Compound  Symmetry  System  Method  Remark  Result
Nb₃Cr  Immm  -  HSE06  without LO-TO splitting  ω_max(Γ) 258 cm^-1
W₂CuPt  P4/mmm  -  PBEsol  doubtful  mean density of states in a window of roughly ±0.2 eV centred on EF 0.797 states/eV per atom; average band velocity magnitude at EF 3.679 10⁵ m/s
SrAg₂S₂  I4₁/amd  +1% uniaxial strain along [110]  HSE06  -  wavenumber of the lowest-lying optical phonon at the Brillouin zone centre (negative if imaginary) 21.05 cm^-1
Zr₂Ge  P4/nmm  -  PET-MAD-S 1.6 (machine-learned potential)  -  mean atomic volume 20.4 Å³ per atom